Simulation summary

crystal & space group & method & result \\
\hline
Ni-Ga-Sn compound Ni$_9$Ga$_2$Sn & P4/mmm, tetragonal & r2SCAN & tin 5s occupation number per atom 1.5; occupied Sn 5s band centre relative to E$_F$ -8.58 eV; tin 5p occupation number per atom 2.9; occupied Sn 5p band centre relative to E$_F$ -4.65 eV \\
PdSc$_6$Se$_3$S$_2$ & C2/m, monoclinic & r2SCAN & palladium 4d occupation number per atom 9.2; occupied Pd 4d band centre relative to E$_F$ -3.84 eV; scandium 3d occupation number per atom 1.9; occupied Sc 3d band centre relative to E$_F$ -3.06 eV; selenium 4p occupation number per atom 4.8; occupied Se 4p band centre relative to E$_F$ -4.91 eV \\
La-Cu-In compound La$_2$Cu$_3$In & Fmmm, orthorhombic & r2SCAN & indium 5s occupation number per atom 1.2; occupied In 5s band centre relative to E$_F$ -5.69 eV; indium 5p occupation number per atom 2.4; occupied In 5p band centre relative to E$_F$ -1.73 eV \\
Li$_2$SrPuCl$_8$ (lithium strontium plutonium chloride) & P$\bar{1}$, triclinic & r2SCAN+U & plutonium 6d occupation number per atom 2.2; plutonium 5f occupation number per atom 4.8; occupied Pu 5f band centre relative to the VBM -1.76 eV; chlorine 3p occupation number per atom 5.5; occupied Cl 3p band centre relative to the VBM -1.37 eV \\
FeCm$_2$SbO$_7$ & Imma, orthorhombic & r2SCAN+U & iron 3d occupation number per atom 5.6; occupied Fe 3d band centre relative to the VBM -6.15 eV; per-atom curium 6d orbital population (occupied states) 1.1; centre of the filled Cm 6d band with respect to the valence band maximum -3.82 eV; per-atom curium 5f orbital population (occupied states) 7.1; centre of the filled Cm 5f band with respect to the valence band maximum -1.37 eV \\
SrNi10P6 & Pnma & r2SCAN & nickel 3d occupation number per atom 8.9; occupied Ni 3d band centre relative to E$_F$ -2.55 eV; phosphorus 3p occupation number per atom 3.9; occupied P 3p band centre relative to E$_F$ -5.12 eV \\
CuFe$_5$O$_8$ (copper iron oxide) & F$\bar{4}$3m, cubic & r2SCAN+U & copper 3d occupation number per atom 9.6; occupied Cu 3d band centre relative to the VBM -0.88 eV; iron 3d occupation number per atom 5.7; occupied Fe 3d band centre relative to the VBM -7.17 eV; oxygen 2p occupation number per atom 5.2; occupied O 2p band centre relative to the VBM -4.82 eV \\
Ta-Nb-Au compound TaNb$_2$Au$_2$ & I4/mmm, tetragonal & r2SCAN & tantalum 5d occupation number per atom 4.0; occupied Ta 5d band centre relative to E$_F$ -1.84 eV; niobium 4d occupation number per atom 4.3; occupied Nb 4d band centre relative to E$_F$ -2.20 eV; gold 5d occupation number per atom 9.6; occupied Au 5d band centre relative to E$_F$ -5.18 eV \\